Computed values

[DFT (r2SCAN)] TlSi₁₈As₆ (space group P-31m): density = 3.28 g/cm³, energy above competing phases = 44 meV/atom, cohesive energy = 4.15 eV/atom, states at Fermi level = 0.22 per eV per atom
[DFT-PBEsol] Sc₂Zr₃Pb₂B₈ (space group P-6m2): bulk modulus = 135 GPa
[r2SCAN+rVV10] Ba₂₄Th₇PaSbS₅₅ (space group Cm): energy of formation = -2.01 eV/atom
[DFT (r2SCAN)] double perovskite Sr₂LuNbO₆, V_O⁰ center: change of the net moment by a vacancy = 0.00 μB
[r2SCAN+rVV10] Ag₂Al₂Sn₃GeS₈ (space group P2₁): net moment = 0.00 μB/atom
[hybrid DFT (HSE06)] Ba₃Ge₂Te₆ (space group R-3c): net moment = 0.00 μB/atom
[LDA against the same mixture relaxed again] BaLaMg₄Cu₁₈ (space group P-6m2), compare: mixture: energy in LDA above the mixture of its competing phases = 14 meV per atom
[DFT (r2SCAN)] Ca4Al2Sb2Se3 (space group P63/mmc): volume = 27.2 Å³/atom
[DFT (r2SCAN)] Al₃H₄F₅ (space group C2/c): energy of formation = -2.14 eV/atom
[r2SCAN+U] GdAg₇Mn₇InF₄₈ (space group P1) (remark: the magnetic order is undecided): lead of parallel spins over the best other order = -12 meV per magnetic atom
[r2SCAN+rVV10] Li₃B₁₃N₁₄ (space group Pm): energy of formation = -1.29 eV/atom
[DFT (r2SCAN)] SrAg₄PbBi₂Cr₁₆O₅₆ (space group I4): net moment = 0.00 μB/atom